- Sc12Co6Al (Im-3): r²SCAN calculated band gap 0.00 eV
- C7H7Br (P21): HSE06 calculated band gap 4.32 eV